Calculated properties

| crystal | system | theory | remark | result |
|---|---|---|---|---|
| gaseous AlCl(OSiH3)⁻ | anion of: chloro(siloxo)aluminium | ωB97M-V//ωB97X-D3(BJ) | - | spin multiplicity of the ground state 1 |
| gaseous MnMe2⁺ | cation of: dimethylmanganese | ωB97M-V//ωB97X-D3(BJ) | - | spin multiplicity of the ground state 5 |
| gaseous XeF3⁻ | anion of: xenon trifluoride | ωB97M-V//ωB97X-D3(BJ) | - | spin multiplicity of the ground state 1 |
| gaseous Ga(dmamp) | dmamp: 1-dimethylamino-2-methyl-2-propoxo | ωB97M-V//PBE0-D3(BJ) | - | ground-state spin multiplicity 1 |
| gaseous Hf(NH2)(NMe2)⁻ | anion of: amido(dimethylamido)hafnium | ωB97M-V//ωB97X-D3(BJ) | more diffuse functions might bind the anion more | spin multiplicity of the ground state 2 |
| gaseous Pd(hfac)⁺ | cation of: (hexafluoroacetylacetonato)palladium | ωB97M-V//ωB97X-D3(BJ) | - | spin multiplicity of the ground state 1 |
| gaseous W(CO)5(N2) | - | ωB97M-V//PBE0-D3(BJ) | - | ground-state spin multiplicity 1 |
| gaseous MnBr(CO)4⁺ | cation of: bromotetracarbonylmanganese | ωB97M-V//ωB97X-D3(BJ) | - | spin multiplicity of the ground state 6 |